Computed values

crystal & space group & system & theory & remark & result \\
\hline
ScN & Fm-3m & in shear on (001) along [110], other stresses relaxed & r2SCAN & on a k-mesh that may miss the band edges & theoretical energy gap Eg at a shearing strain of 17.5% 0.00 eV \\
clean monoclinic HfO2(-111) surface & - & C atom (bonded to H, N and 2 C; one of 2 alike) of intact adsorbed SiH3(NiPr2), adsorbed at a surface density of 0.76 × 10¹⁴ per cm² & r2SCAN ΔSCF on r2SCAN+rVV10 geometries & not checked against measurements; at best metastable, as a reacted form is lower & core-level C 1s binding-energy shift (relative to C bonded to H, N and 2 C in gaseous SiH3(NiPr2)) -0.73 eV; initial-state part of the C 1s shift (relative to C bonded to H, N and 2 C in gaseous SiH3(NiPr2)) 0.43 eV; final-state (screening) part of the C 1s shift (relative to C bonded to H, N and 2 C in gaseous SiH3(NiPr2)) -1.16 eV \\
Mn adatom at a close-packed Pt(100) step & - & - & transition-state theory on RPBE with r2SCAN+rVV10's prefactor & the same calculation in r2SCAN+rVV10 missed its lab check on barriers & per-path rate constant for adatom hopping on the terrace at 25 °C 0.074 s⁻¹; per-path rate constant for adatom hopping on the terrace at 100 °C 42 s⁻¹; per-path rate constant for adatom hopping on the terrace at 250 °C 59000 s⁻¹; per-path rate constant for adatom hopping on the terrace at 400 °C 3.3e+06 s⁻¹ \\
MgZn3Se4 & P-43m & Rh on Zn's site, an ordered alloy & r2SCAN with HSE06 band edges & such peaks were too low in GaN & PL band maximum ħω_max for radiative capture of a CBM electron in charge state +1 1.70 eV \\
gaseous ethylene glycol & - & O atom (bonded to H and C; O-C 1.43 Å), molecule in vacuo & all-electron r2SCAN ΔSCF on r2SCAN+rVV10 geometries & - & XPS chemical shift of O 1s vs. O bonded to 2 H in H2O(g) -0.71 eV \\
diamond (carbon) & - & C–Ge defect pair (C_i–Ge_C), charge -1, spin 1/2, about Cs symmetry, nucleus: C with 3 C at 1.33 to 1.40 Å, part of the defect and with the most spin & HSE06 & - & smallest-magnitude principal component of the carbon-13 HFC tensor 0.51 MHz; ¹³C hyperfine tensor eigenvalue with the second-largest absolute value 1.28 MHz; ¹³C hyperfine tensor eigenvalue with the largest absolute value 236 MHz; core-polarization correction to the ¹³C Fermi-contact hyperfine coupling -92.3 MHz \\
Nb(110) (clean surface) & - & ordered monolayer of the phosphonic acid C6H7O3P (R-PO(OH)2 → RPO3H* + ½ H2, R = phenyl), grafting density 4.34 molecules/nm², 2 per simulation cell & optB88-vdW on rev-vdW-DF2 geometries & not checked against measurements & ΔE_rxn per molecule (vs uncoated surface + gas, negative if favourable) -3.62 eV \\
non-crystalline In–Ga–Zn oxide with [In]:[Ga]:[Zn] = 3:2:1 & - & In atom (bonded to 5 O; 2.92 Å from the defect) at an O vacancy holding two H (charge 0; as two H on metals; the missing O was bonded to 3 In and 1 Ga; nearest metals In at 2.1 Å, Ga at 2.2 Å, In at 2.4 Å, In at 2.4 Å and Ga at 3.7 Å) & LAK on r2SCAN geometries & such values missed their lab check, which had only other elements; a learned potential made the glass; the sign means little, as η is near 1 & C_Q(¹¹⁵In) 188 MHz \\
an O vacancy near the interface of amorphous La2O3 on amorphous HfO2 & - & 4.5 Å into the amorphous La2O3 from interface 2, at a site bonded to 4 La & HSE06 & one site in one model; the glass itself may hold the carrier; this method missed its lab check; includes rebonding & ε_vert(+1→0) − E_VBM(a-La2O3) 4.75 eV; relaxation energy after the vertical transition from charge +1 to 0 0.72 eV; ε_vert(0→+1) − E_VBM(a-La2O3) 3.31 eV; relaxation energy after the vertical transition from charge 0 to +1 0.73 eV; ΔQ (+1/0) 13.0 amu^½ Å \\
Si2H6 adsorbed at the hydroxylated (111) facet of bixbyite-structured In2O3 bearing 3.4 bridging OH groups per nm² & - & coverage 0.56 per nm², reacted: split into 2 × SiH3 (on O), 1 Si-Si bond opened & RPBE-D3//r2SCAN+rVV10 & not checked against measurements; electrons probably enter the slab's conduction band, so it's sensitive to the cell and method; other products may be lower & reactive chemisorption energy, gas-phase reference (negative = exothermic) -2.10 eV \\
amorphous In-Ga oxide (In:Ga = 2:1) & - & Ga atom (neighbours O at 1.80, 1.84, 1.85 and 1.97 Å; nearest metal In at 3.10 Å), defect-free, quenched sample 5 & HSE06 ΔSCF on r2SCAN geometries & not checked against measurements; a learned potential made the glass & XPS chemical shift ΔEb of the Ga 2p level relative to its mean in the defect-free film 0.04 eV \\
ScF3(100) at its fivefold site & - & reaction Sc* + 3 F* + 3 H2O(g) → Sc vacancy + Sc(OH)3(g) + 3 HF(g) at a top Sc atom (originally bonded to 5 F), 1.62 nm² cell & RPBE//r2SCAN+rVV10 & r2SCAN+rVV10 missed its lab check on which materials etch; includes a rearrangement of the surface; the vacancy's form may be peculiar to r2SCAN+rVV10 & energy of the overall reaction per atom removed 6.62 eV \\
TiSi2 (titanium disilicide) & No. 70 & unsupported nanowire of diameter 1.28 nm with its axis along [001], made, a shortest and c longest, Ti26Si52 per period, 78 atoms in total, 300 K, current parallel to the wire & RPBE on rescaled r2SCAN geometries & not checked against measurements; partly reconstructed from the ideal cut; functionals differ widely on its moments & ballistic conductance 1.46 G₀; specific ballistic conductance Gb/A 0.0869 ×10¹⁵ S/m²; per-area ballistic conductance ratio (G/A)/(G/A)_bulk 0.165; electrical conductivity normalized to the bulk value for the same constant relaxation time 0.0242; ballistic conductance fraction max(G↑, G↓)/(G↑ + G↓) 51 % \\
interstitial H in non-crystalline In-Hf oxide of metal ratio In:Hf = 5:1 & - & 155-atom cell, configuration 6 & r2SCAN & a learned potential made the glass; the activation energy is too high, to judge by measurements on In-Ga-Zn oxides & long-range migration barrier from the lowest-energy site, charge state +1 1.54 eV \\
TaAl3 (tantalum trialuminide) & No. 139 & D022 structure, [111] tensile loading, all other stress components relaxed to zero & r2SCAN & past the first instability in r2SCAN & transverse strain along [1-10] at 30% tensile strain -2.0 % \\
the reaction Co(iPr-amd)2(g) + 4 SiH2Cl2(g) → CoSi2(s) + 2 SiHCl3(g) + 4 CH3CCH(g) + 2 CH3CN(g) + 8 H2(g) + N2(g) + 2 HCl(g) & - & iPr-amd: N,N'-diisopropylacetamidinate & ωB97M-V with measured sublimation enthalpies and rev-vdW-DF2's formation energy of the solid & this method missed its lab check & ΔH_rxn(298 K) 10.88 eV \\
the aqueous cleavage of the Si-Si bond of SiF3-SiH2BH3⁻ (a cluster model of boron-doped silicon) by OH⁻ & - & 3 further explicit waters, etchant at 1 mol/L, associative path & ωB97M-V/SMD//B3LYP-D4 & this method missed its lab check; continuum solvation is poor at so high a charge & overall free-energy barrier ΔG‡ (25 °C, largest climb from the reactants or any earlier minimum) 124.8 kJ mol⁻¹; lg(k/s⁻¹) per bond from Eyring theory at 25 °C and c(etchant) = 1 mol/L -9.1; log10 of the bimolecular Eyring rate constant per bond (L mol⁻¹ s⁻¹, 25 °C, dilute limit) -3.6 \\
Mg diffusion along the fcc Cu Σ3[1-10](111) STGB & - & - & PBEsol & the same calculation in r2SCAN missed its lab check & Arrhenius activation energy for diffusion along [1-10], including any point-defect formation term 1.85 eV; Arrhenius activation energy for diffusion along [11-2], including any point-defect formation term 1.85 eV; minimum activation energy over directions, referenced to bulk diffusion -0.03 eV; ΔQ + E_seg for the direction of lowest activation energy, with ΔQ = Qgb − Q_bulk -0.04 eV \\
TiSi (titanium monosilicide) & No. 62 & Re at the Ti position & PBEsol on r2SCAN geometries & not checked against measurements & Re impurity formation energy, referenced to bulk Re and bulk Ti 1.77 eV \\
NiAl (nickel monoaluminide) & No. 221 & In diffusing by the vacancy mechanism, from In_Ni plus V_Ni, ground-state pair has In moved to the Al sublattice, rich-limit chemical potentials from the elements or vanishing vacancy formation energy, competing compounds neglected & RPBE on r2SCAN geometries & the same calculation in r2SCAN missed its lab check; an upper bound; diffusion in real samples may be far faster & diffusion activation energy at the equilibrium vacancy concentration under Ni-rich conditions 3.08 eV; diffusion activation energy at the equilibrium vacancy concentration under Al-rich conditions 2.04 eV \\
the gas-phase dissociative electron attachment e⁻ + Mg(NH2)(NHtBu) → Mg(NHtBu)⁻ + NH2 & - & - & ωB97M-V//ωB97X-D3(BJ) & not checked against measurements & thermochemical threshold at 0 K 2.55 eV \\
N vacancy with added H near the interface of SiO2 on the polar faces of GaN & - & depth 3.9 Å in the GaN, Ga-polar (0001) face against SiO2, interface 1 & HSE06 & one site in one model; not checked against measurements & hydrogen binding energy (positive when bound, relative to the free atom) for a charge-conserving reaction at q = +1 1.43 eV; hydrogen binding energy (positive when bound, relative to the free atom) for a charge-conserving reaction at q = 0 2.41 eV; BE w.r.t. free H atom (positive = bound, EF at GaN CB edge) 2.14 eV \\
ZrSi2 & Cmcm & free-standing 0.83 nm diameter [100] nanowire, 12 atoms per repeat, as Zr4Si8 & r2SCAN & this method missed its lab check on elements' work functions; partly reconstructed from the ideal cut & work function 4.10 eV \\
zircon (ZrSiO4) & - & H–F defect pair (H_i–F_O), charge -1, spin 1/2, about C1 symmetry, nucleus: O with 1 Si at 1.61 Å and 2 Zr at 2.19 Å, 2.19 Å from the atom with the most spin, the lower in isotropic coupling's size of 2 such & r2SCAN on HSE06 geometries & - & spin-up minus spin-down electron count in the atom's Voronoi cell 0.032 electrons \\
elementary step NH* → H* + N* over the Si-terminated (210) surface of HfSi (cell axes b < c < a) & - & - & harmonic transition-state theory on RPBE//rev-vdW-DF2 & - & log10 k_fwd (s⁻¹) at 200 °C -3.2; log10 k_fwd (s⁻¹) at 300 °C -0.3; log10 k_fwd (s⁻¹) at 400 °C 1.8; log10(k_rev/s⁻¹) at 300 °C, per site at unit coverages 2.7 \\
gas-phase reaction Si(OCH3)4 + PH3 → CH3OSi(OCH3)(PH2)OCH3 + CH3OH & - & - & ωB97X-D3(BJ) & - & ΔrS(298 K, 1 bar) 28.1 J/(mol K); vibrational zero-point term in ΔrH 5.9 kJ mol⁻¹ \\
gas-phase reaction Pt(CH2CHCH2)2 + CH3CH2OH → Pt(CH2CHCH2)(CH3CH2O) + CH3CHCH2 & - & - & transition-state theory with Eckart tunneling on ωB97M-V//ωB97X-D3(BJ) & this method missed its lab check on rates & log10 rate constant (cm3 molecule-1 s-1, 100 °C, high-P limit) -23.6; log10 rate constant (cm3 molecule-1 s-1, 200 °C, high-P limit) -21.7; log10 rate constant (cm3 molecule-1 s-1, 300 °C, high-P limit) -20.5; log10 rate constant (cm3 molecule-1 s-1, 400 °C, high-P limit) -19.6 \\
the gas-phase oxidative addition IrCl3 + CH4 → IrH(CH3)Cl3 & - & - & PBE0-D3(BJ)//ωB97X-D3(BJ) & the same calculation in ωB97M-V missed its lab check on activation energies; part of the path wasn't followed, so the barrier may be higher; strong spin-orbit coupling is left out & transition-state enthalpy at 298 K relative to the separated reactants, triplet path 19.2 kJ mol⁻¹ \\
OH-terminated α-cristobalite SiO2(101) with 4.9 single Si-OH groups per nm² & - & band of the Hf-O stretch of O bonded to Hf and Sn (one mode per cell) at the reacting site after the step Sn-O-H* + HfCl4 → Sn-O-HfCl3* + HCl (earlier: SnCl4 binds at O-H and loses Cl as HCl, then H2O replaces the grafted group's Cl with OH, releasing HCl (three times)), 1.6 nm² per periodic cell & PBEsol & not checked against measurements; the product may have lower forms; less sure, as it couples to atoms that were held; rough, from few k-points & absolute IR intensity A per cell (E ∥ surface, both directions summed) 40 km/mol \\
the gas-phase dissociative electron attachment e⁻ + Hf(NiPr2)(OMe)3 → Hf(OMe)3⁻ + NiPr2 & - & - & ωB97M-V//ωB97X-D3(BJ) & not checked against measurements & thermochemical threshold at 0 K 3.69 eV \\
periclase (magnesium monoxide) & - & vacancy–Ti defect pair (V_Mg–Ti_Mg), spin-1/2 center with charge -1, near-Cs symmetry & r2SCAN on HSE06 geometries & - & integrated spin density summed over all Mg sites 0.01 electrons; integrated spin density summed over all O sites 0.10 electrons; integrated spin density summed over all Ti sites 0.89 electrons \\
ethanethiol on the bare IrO2(110) surface & - & molecular adsorption, coverage 0.83 nm⁻² & r2SCAN+rVV10 & the thin slab distorts; at best metastable, as a reacted form is lower in r2SCAN+rVV10 & deformation energy of the surface 0.27 eV; deformation energy of the adsorbate 0.33 eV; ΔE_int of the deformed adsorbate and slab -3.67 eV; non-local dispersion part of the adsorption energy -0.48 eV \\